{"formula": "Cu(111) (bare) versus a-HfO2 with 6.7 F nm⁻²", "case": "initial uptake of (cyclopentadienyl)tris(dimethylamido)hafnium with no inhibitor, precursor pressure at the surface 10 Pa", "xc": "transition-state theory on optB88-vdW//r²SCAN+rVV10 (no better than guessing on published processes)", "remark": "r2SCAN+rVV10 missed its lab check on sticking probabilities; first steps on ideal surfaces, not a film's selectivity; one patch of a glass that a learned potential made; the limits are for a further step that takes 1 s or no time; the slab has a lower form; this approach missed its lab check on selectivity; uptake on Cu(111) may be too high; uptake on fluorinated HfO2 may be too high", "lower bound on log10[r(Cu(111))/r(fluorinated HfO2)] at 350 °C": -1.6, "upper limit of log10 of the precursor uptake rate on Cu(111) divided by that on the fluorinated HfO2 surface at 350 °C": 0.9}
{"formula": "bare W(110) surface", "case": "reaction Hf(NMe2)4 → C8H23HfN4* + H* (by C-H scission; Hf(NMe2)4 = tetrakis(dimethylamido)hafnium) at a full inhibitor layer of octylphosphonic acid (bound by OctPO3H2 → PC8H18O3* + ½ H2; 5.4 per nm²), 1.48 nm² supercell, gas pressure 10 Pa", "xc": "transition-state theory on optB88-vdW//r²SCAN+rVV10", "remark": "not checked against measurements; a surface atom is drawn up, over an unknown barrier; from a constrained structure, not a true saddle; its electronic state is in doubt; the final products' energy is unknown; with estimated vibrations", "log10(net TOF / s⁻¹) at 150 °C, without competing reactions": -152.5, "log10(net TOF / s⁻¹) at 250 °C, without competing reactions": -124.7, "log10(net TOF / s⁻¹) at 350 °C, without competing reactions": -105.7}
{"formula": "bare Cu(111) surface", "case": "reaction TiI4 → TiI3* + I*, 0.88 nm² supercell, gas pressure 10 Pa", "xc": "transition-state theory on r²SCAN+rVV10", "remark": "this method missed its lab check on sticking probabilities; the product can fall back, so it assumes a further step that takes 1 s", "log10(net TOF / s⁻¹) at 150 °C, without competing reactions": -1.7, "log10(net TOF / s⁻¹) at 250 °C, without competing reactions": -1.3, "log10(net TOF / s⁻¹) at 350 °C, without competing reactions": -1.1, "log10(net TOF / s⁻¹) at 450 °C, without competing reactions": -0.9}
{"formula": "bare TiN(100)", "case": "reaction [C3H5O]* + Ru(tmm)(CO)3 → [C3H5O]Ru(tmm)(CO)2* + CO (Ru(tmm)(CO)3 = tricarbonyl(trimethylenemethane)ruthenium) at a full inhibitor layer of acetone (bound by acetone → C3H5O* + ½ H2; 3.4 per nm²), less one molecule per cell,, 1.78 nm² cell", "xc": "r²SCAN+rVV10", "qB(reacting O, TS) from Bader charge analysis [e]": -1.25, "qB(reacting Ru, TS) from Bader charge analysis [e]": 0.83, "qB(reacting C, TS) from Bader charge analysis [e]": 0.86}
{"formula": "amorphous Al2O3 surface with an OH density of 7.2 nm⁻²", "case": "bis(acetylacetonato)dioxomolybdenum adsorbed on a full inhibitor layer of aniline (bound by aniline + OH* → C6H6N* + H2O; 4.5 per nm²), in-plane cell area 1.11 nm²", "xc": "transition-state theory on rev-vdW-DF2//r²SCAN+rVV10", "remark": "not checked against measurements; crowded by its periodic images; one patch of a glass that a learned potential made; the slab has a lower form; with estimated vibrations", "Arrhenius desorption activation energy of the intact molecule at 250 °C [eV]": 0.62, "log10(k_des/s⁻¹) for molecular desorption at 150 °C": 11.1, "log10(k_des/s⁻¹) for molecular desorption at 250 °C": 12.6}
{"formula": "bare Ru(0001) surface", "case": "reaction HfCp(NMe2)3 → C11H22HfN3* + H* (by C-H scission; HfCp(NMe2)3 = (cyclopentadienyl)tris(dimethylamido)hafnium) at a full inhibitor layer of butyltrihydroxysilane (bound by Si(nBu)(OH)3 → SiC4H11O3* + ½ H2; 5.1 per nm²), less one molecule per cell,, 1.57 nm² supercell, gas pressure 10 Pa", "xc": "transition-state theory on rev-vdW-DF2//r²SCAN+rVV10", "remark": "not checked against measurements; a higher saddle may lie on the way; an unconfirmed saddle; the reference layer relaxed to a lower form; with estimated vibrations", "decadic logarithm of the rate coefficient in s⁻¹ for reaction out of the adsorbed state at 250 °C": -18.7}
{"formula": "amorphous SiO2 with 4.1 OH per nm²", "case": "reaction O-H* + Cu(hfac)2 → O-Cu(hfac)* + Hhfac (Cu(hfac)2 = bis(hexafluoroacetylacetonato)copper) at a full inhibitor layer of (dimethylamino)trimethylsilane (bound by SiMe3(NMe2) + H* → SiC3H9* + C2H7N; 2.8 per nm²), less one molecule per cell,, 1.45 nm² cell", "xc": "rev-vdW-DF2//r²SCAN+rVV10", "remark": "not checked against measurements; an unconfirmed saddle; one patch of a glass that a learned potential made; the slab has a lower form", "ΔE‡ relative to the separated reactants [eV]": 0.55, "transition-state energy relative to the adsorbed state [eV]": 1.38, "shift of the transition-state energy by the inhibitor, inhibited less uninhibited surface, each at its best site [eV]": 0.72}
{"formula": "amorphous HfO2 with 6.7 OH per nm²", "case": "reaction MoCl5 → MoCl4* + Cl* at a full inhibitor layer of acetylacetone (enol) (bound by Hacac + OH* → C5H7O2* + H2O; 3.3 per nm²), 1.19 nm² cell, gas at 10 Pa", "xc": "transition-state theory on r²SCAN+rVV10", "remark": "not checked against measurements; an electron may have moved between the precursor and the surface; from a constrained structure, not a true saddle; one patch of a glass that a learned potential made; the adsorbed precursor is ionized, so this holds only at about one per cell; the top may be a constrained point on the way into the layer; the top of the way in, as none of the reaction's own was located; with estimated vibrations", "log₁₀ of the Arrhenius prefactor for the surface reaction starting from the adsorbed state, in s⁻¹, at 400 °C": 10.5, "decadic logarithm of the rate coefficient in s⁻¹ for reaction out of the adsorbed state at 400 °C": -4.9}
{"formula": "H–Si(110) (every top-layer Si singly H-terminated)", "case": "reaction MoCl5 → MoCl4* + Cl* (opening one of the surface's Si-Si bonds), 1.25 nm² supercell, gas pressure 10 Pa", "xc": "transition-state theory on optB88-vdW//r²SCAN+rVV10", "remark": "r2SCAN+rVV10 missed its lab check on sticking probabilities; a higher saddle may lie on the way; a spin crossing wasn't calculated; other bonds change too; the product can fall back, so it assumes a further step that takes 1 s; with estimated vibrations", "log10(net TOF / s⁻¹) at 150 °C, without competing reactions": -14.1, "log10(net TOF / s⁻¹) at 250 °C, without competing reactions": -14.0, "log10(net TOF / s⁻¹) at 350 °C, without competing reactions": -14.0, "log10(net TOF / s⁻¹) at 450 °C, without competing reactions": -13.9}
{"formula": "Cu2O(100) with 5.6 bridging OH per nm² (a model of copper's native oxide), carrying the product of O-H* + Ru(EtCp)(dmpd) → O-Ru(EtCp)* + Hdmpd", "case": "reaction Ru(EtCp)* + H2 → RuH(EtCp)* + H* (with that H on an atom that held the fragment), 1.43 nm² supercell, gas pressure 10 Pa", "xc": "transition-state theory on rev-vdW-DF2//r²SCAN+rVV10", "remark": "not checked against measurements; the precursor's own reaction is doubtful", "Arrhenius activation energy for reaction from the adsorbed state (250 °C) [eV]": 0.97, "decadic logarithm of the rate coefficient in s⁻¹ for reaction out of the adsorbed state at 250 °C": 1.6, "log10 kr (reverse reaction, kr in s⁻¹) at 250 °C": 4.9, "base-10 logarithm of the per-site forward rate in s⁻¹ at 250 °C, assuming no reverse reaction": -6.3}
{"formula": "4H-SiC(0001), with one OH on each top Si atom", "case": "reaction Ru(dmbd)(CO)3 → Ru(dmbd)(CO)2* + CO (Ru(dmbd)(CO)3 = tricarbonyl(2,3-dimethylbutadiene)ruthenium), 0.98 nm² cell, gas at 10 Pa", "xc": "transition-state theory on HSE06-D3(BJ)//r²SCAN+rVV10", "remark": "r2SCAN+rVV10 missed its lab check on sticking probabilities; from a constrained structure, not a true saddle; on the hexagonally stacked one of this polytype's two terraces; with estimated vibrations", "log10(net TOF / s⁻¹) at 150 °C, without competing reactions": -21.9, "log10(net TOF / s⁻¹) at 250 °C, without competing reactions": -18.3, "log10(net TOF / s⁻¹) at 350 °C, without competing reactions": -15.8, "log10(net TOF / s⁻¹) at 450 °C, without competing reactions": -14.0}
{"formula": "disordered RuO2 layer on Ru(0001), with 3.8 OH per nm² (a model of ruthenium's native oxide)", "case": "full inhibitor layer of pyridine (bound by pyridine → pyridine*), 1.57 nm² cell, 1.9 molecules per nm²", "xc": "rev-vdW-DF2//r²SCAN+rVV10", "remark": "r2SCAN+rVV10 missed its lab check on layers' densities and losses; its electronic state is in doubt; one more molecule would fit; one patch of a glass that a learned potential made", "average reaction energy per molecule [eV]": -1.31}